With r2SCAN+U, we obtain for Sr2MnFeO6 (P4/mmm) a formation enthalpy of -2.4 eV atom⁻¹.
Calculations on CdGeI (P3̄m1, No. 164) with r2SCAN+D4 yield a formation enthalpy of -0.3 eV atom⁻¹.
With DFT-r2SCAN, we obtain for MnLaSi (P4/nmm, No. 129) a formation enthalpy of -0.6 eV atom⁻¹.
With DFT-r2SCAN, we obtain for Nb₂CsS₄ (P6̄m2, No. 187) a formation enthalpy of -1.4 eV atom⁻¹.
Calculations on Hg₅Bi₂Si₄F₃₆ (P3̄, No. 147) with DFT-r2SCAN yield a formation enthalpy of -2.5 eV atom⁻¹.
With DFT-r2SCAN, we obtain for SnZnIrLaGe (P4/nmm, No. 129) a formation enthalpy of -0.7 eV atom⁻¹.
With DFT-r2SCAN, we obtain for Ni₂SrB₂ (I4/mmm, No. 139) a formation enthalpy of -0.2 eV atom⁻¹.
With r2SCAN+rVV10, we obtain for GaHgIO₆ (P312, No. 149) a formation enthalpy of -0.9 eV atom⁻¹.